Q: What does DFT-LDA give for yttrium antimonide (YSb) (Immm)?
A: The density of states within about 0.4 eV of the Fermi level is 0.170 states/eV per atom.

Q: What does PET-OMAD-S (machine-learned potential) give for FeB-type YNi (010) (4.1 Å film)?
A: The surface energy is 1.27 J/m2.

Q: What does MACE-MPA-0 (machine-learned potential) give for Co3 Ni1 Rh1 (Imm2)?
A: The bulk modulus is 207 GPa.

Task: estimate the PET-OMat-S (machine-learned potential) result for NaCl-type strontium telluride.
Answer: volume 38.0 Å³/atom

Q: What does PET-OMAD-S (machine-learned potential) give for Ge1 Sn1 (P6$_{3}$/mmc)?
A: The volume is 23.6 Å³/atom.

Q: What does HSEsol give for Al1 In2 N4 Sc1 (010) (Cm) (8.6 Å film)?
A: The ionization energy is 5.47 eV.

Q: What does rev-vdW-DF2 give for GST124 (GeSb$_{2}$Te$_{4}$) (R3m)?
A: The volume is 31.2 Å³/atom.

Q: What does r2SCAN meta-GGA give for a neutral Pd vacancy in Ni1 Pd1 Si2 (P2$_{1}$/m) (32-atom cell)?
A: The density of states within about 0.4 eV of the Fermi level is 0.308 states/eV per atom.

Q: What does DFT (PBE) give for B1 P1 Ta2 (11-20) (R-3m) (8.3 Å film) (remark: doubtful: it includes the strain energy of another functional's geometry)?
A: The surface energy is 2.54 J/m2.

Q: What does DFT (PBEsol) give for K2 N9 Na1 (C2/m)?
A: The mean distance from Na to its 6 nearest neighbours is 2.541 Å and the mean distance from K to its 6 nearest neighbours is 2.815 Å.

Task: estimate the DFT (PBEsol) result for Bi1 Ge2 Sb1 Te5 (Cm).
Answer: density 6.746 g/cm³, mean distance to the nearest neighbour 2.861 Å, lattice constant a 13.42 Å, lattice constant b 6.047 Å, lattice constant c 9.500 Å and β of the conventional cell 134.7 °

Q: What does DFT-LDA give for C2 Ge1 Si1 (100) (P-4m2) (11.0 Å film, hydrogen-capped) (remark: doubtful: it includes the strain energy of another functional's geometry)?
A: The surface energy relative to the bulk and H2 molecules is -0.334 J/m².